Simulation summary

Within r²SCAN+rVV10 with HSE06 band edges, a cubic calcium fluoride (110)/monoclinic hexaindium heptasulfide (101) heterostructure is found to have a valence band offset (CaF2 relative to In6S7) of -4.97 eV and a conduction band offset (CaF2 relative to In6S7) of 3.82 eV.
a cubic indium arsenide (110)/orthorhombic Sr3GeO(100) heterostructure was studied in r²SCAN+rVV10 with HSE06 band edges, where its valence band offset (InAs relative to Sr3GeO) equals -0.251 eV and its conduction band offset (InAs relative to Sr3GeO) equals -0.618 eV.
orthorhombic dinickel silicide (100) deposited on tetragonal barium hydride bromide (001) was studied in r²SCAN+rVV10 (remark: this method failed a lab check: work of separation), where its ideal work of separation equals 0.716 J m-2.
Within r²SCAN+rVV10, cubic YbIn(110) deposited on titanium dioxide (101) (I41/amd) (remark: this method failed a lab check: work of separation) is found to have an ideal work of separation of 1.92 J m-2.